DFT results

We ran DFT-PBE on ordered Sn0.5Ge0.25Si0.25 in P3m1, trigonal (at 1.5 GPa) and found that its lowest zone-centre optic mode frequency (negative when imaginary) is 38.99 cm-1.
We ran DFT-PBE on Pb5CdTe6 in C2/m, monoclinic and found that its lowest zone-centre optic mode frequency (negative when imaginary) is 28.81 cm-1.
When GeBi2SeTe3 in Imm2, orthorhombic is calculated with DFT-PBEsol, the lowest zone-centre optic mode frequency (negative when imaginary) is -57.23 cm-1.
We ran PET-OMat-S (machine-learned potential) on AgHgClBr in P3m1 and found that its lowest zone-centre optic mode frequency (negative when imaginary) is 10.17 cm-1.